First-principles data

HISS predicts that a vacant O site near the interface of (001)-oriented monoclinic ZrO2 on amorphous SiO2 (0.2 Å into the monoclinic ZrO2 from interface 1, total charge 0, reaction: the O vacancy + H2 → 2 H on its cations) (remark: one path at one site in one model; not checked against measurements) has an energy of the initial state with respect to the neutral site plus free H2 of 0.00 eV, an energy at the top of the minimum-energy path relative to the unreacted neutral site and isolated H2 of 0.72 eV and a relative energy of the final state (zero: separated neutral site and H2 gas molecule) of -1.18 eV. r2SCAN+rVV10 predicts that a regular bond between Si and N near the interface of nitrided SiO2/Si(110) (0.2 Å into the amorphous SiO2 from interface 1, total charge 0, reaction: Si-N + H2 → Si-H + H-N) (remark: one path at one site in one model; may include a change elsewhere in the stack; not checked against measurements) has an energy of the initial state with respect to the neutral site plus free H2 of 1.04 eV, an energy at the top of the minimum-energy path relative to the unreacted neutral site and isolated H2 of 2.07 eV and a relative energy of the final state (zero: separated neutral site and H2 gas molecule) of 0.26 eV. HSE06 predicts that a-HfO2/a-Al2O3 interface with a nearby oxygen vacancy (0.1 Å into the amorphous Al2O3 from interface 1, total charge 0, reaction: the O vacancy + H2 → 2 H on its cations) (remark: one path at one site in one model; the vacancy has moved by the start; not checked against measurements) has an energy of the initial state with respect to the neutral site plus free H2 of -0.18 eV. RPBE predicts that a normally bonded Si-N pair near the polar-face 4H-SiC/nitrided SiO2 interface (1.2 Å into the 4H-SiC from interface 2, the C face, (000-1), of 4H-SiC against nitrided SiO2, total charge 0, reaction: Si-N + H2 → Si-H + H-N) (remark: one path at one site in one model; not checked against measurements) has an energy of the initial state with respect to the neutral site plus free H2 of 0.67 eV, an energy at the top of the minimum-energy path relative to the unreacted neutral site and isolated H2 of 2.43 eV and a relative energy of the final state (zero: separated neutral site and H2 gas molecule) of 1.84 eV.